First-principles data

InGaZnO₄ with an amorphous structure, O atom (of a hydroxyl; neighbours Zn at 2.02 Å (which has 5 O), Zn at 2.14 Å (4 O), In at 2.40 Å (6 O); H at 0.989 Å; 0.99 Å from the defect) at interstitial H (charge -1; as a hydroxyl; nearest metals Zn at 2.4 Å, Zn at 2.4 Å, Zn at 2.5 Å, In at 2.7 Å and Ga at 2.8 Å) | r2SCAN (remark: such values missed their lab check; a learned potential made the glass; metals trap two of the electrons, and in HSE06 such forms are almost never as stable as charge +1; includes a lasting rearrangement of the glass) | oxygen-17 quadrupolar coupling C_Q -4.21 MHz | quadrupole asymmetry parameter η 0.19
the gas-phase reaction W(CO)5(thf) → W(CO)4(thf) + CO, thf: tetrahydrofuran | a collision-limit estimate on CCSD(T)//PBE0-D3(BJ) (remark: not checked against measurements) | upper bound on log10(k∞/s⁻¹) at 200 °C 1.6 | upper bound on log10(k∞/s⁻¹) at 300 °C 4.4 | upper bound on log10(k∞/s⁻¹) at 400 °C 6.4
gaseous CoH2, name: cobalt dihydride | ωB97X-D3(BJ) | ω_harm (mode 1 of 4, numbered by increasing wavenumber) 493 cm-1 | ω_harm (mode 2 of 4, numbered by increasing wavenumber) 493 cm-1 | ω_harm (mode 3 of 4, numbered by increasing wavenumber) 1690 cm-1 | ω_harm (mode 4 of 4, numbered by increasing wavenumber) 1828 cm-1
gaseous HfS2, name: hafnium disulfide | ωB97X-D3(BJ) | Hirshfeld charge of the hafnium atom 0.82 e | q_Hirshfeld per S atom -0.41 e
Pt(111) with 3.7×10¹⁴ Br/cm² on its terrace, etch step *PtBr + *Br → PtBr2(g) (the Pt is an adatom, and takes Br from the terrace), 1.07 nm² cell | rev-vdW-DF2//r²SCAN+rVV10 (remark: not checked against measurements; its electronic state is in doubt; other bonds change too; the open-shell product is less sure; the saddle may be that of another motion) | overall activation barrier including product desorption (maximum energy increase from any state to a subsequent one) 3.37 eV
pristine TiN(100), surface Ti atom (bonded to 5 N, and to C of the adsorbate; level with the adsorbate-free surface's top heavy atom) beside the adsorbed product of the step Ru(dmbd)(CO)3 → Ru(dmbd)(CO)2* + CO* (dmbd = 2,3-dimethylbutadiene), coverage 0.86 per nm² | PBEsol ΔSCF on r²SCAN+rVV10 geometries (remark: its lab check passed, but had no case like this; its calibration, in a metal, may not carry over; the product may have lower forms) | Ti 2p3/2 BE (vs. EF, one-point calibration to experiment) 454.72 eV
the gas-phase reaction GeH2I2 → GeHI2 + H | PBE0-D3(BJ) | bond dissociation energy at 298 K (as an enthalpy) 303.5 kJ/mol | entropy of reaction at 298 K and 1 bar 124 J/(mol K)
an O vacancy near the interface of amorphous HfO2 on amorphous In3GaZn2O8, 1.6 Å into the amorphous In3GaZn2O8 from interface 2, at a site bonded to 1 Hf + 2 In + 1 Zn | HSE06 (remark: one site in one model) | total spin moment in charge state 0 0.00 μ_B | min. Zn-In distance across vacancy (charge state 0) 3.04 Å
splitting of CH₂CO* into co-products CH₂* and CO* on the (111) face of rhodium | rev-vdW-DF2 (remark: not checked against measurements) | reaction energy with each species adsorbed separately -0.77 eV
bare Mo(110), reaction SiMe3(NHSiMe3) → C6H18NSi2* + H* (by C-H scission; SiMe3(NHSiMe3) = hexamethyldisilazane), 1.12 nm² cell, gas at 10 Pa | transition-state theory on optB88-vdW//r²SCAN+rVV10 (remark: r2SCAN+rVV10 missed its lab check on sticking probabilities; assumes that the H is carried off; with estimated vibrations) | log10 of the site-normalised net rate (s⁻¹) at 150 °C, parallel reactions not considered 3.8 | log10 of the site-normalised net rate (s⁻¹) at 250 °C, parallel reactions not considered 2.7 | log10 of the site-normalised net rate (s⁻¹) at 350 °C, parallel reactions not considered 2.0 | log10 of the site-normalised net rate (s⁻¹) at 450 °C, parallel reactions not considered 1.5
P63/mmc Al3Ir(11-20) with a flat, clean surface, primitive surface cell | PBEsol + spin-orbit coupling + Boltzmann transport (remark: the same calculation in r2SCAN missed its lab check on pure metals) | fraction of drift momentum lost in surface scattering, 1 - p (0 if specular) 0.348 | thickness-normalized surface resistivity contribution, Δρ·t per surface, thick film, current-direction average 14.71 μΩ cm nm | (ρ − ρ_bulk)·d per surface of a thick film, current parallel to [11̄00] 27.35 μΩ cm nm | (ρ − ρ_bulk)·d per surface of a thick film, current parallel to [0001] 2.11 μΩ cm nm | unrelaxed 1 − p, with p the Fuchs specularity parameter (0 for specular reflection) 0.482 | dρ/d(1/t) per surface in the thick-film limit for specularity parameter p = 0 42.26 μΩ cm nm
Al(N(CH3)2)2Cp adsorbed on Al-terminated RuAl(100) | optB88-vdW//rev-vdW-DF2 (remark: the same calculation in rev-vdW-DF2 missed its lab check on binding energies) | harmonic Gibbs free energy of adsorption at 10 Pa and 200 °C -1.49 eV | harmonic Gibbs free energy of adsorption at 10 Pa and 300 °C -1.13 eV | harmonic Gibbs free energy of adsorption at 10 Pa and 400 °C -0.77 eV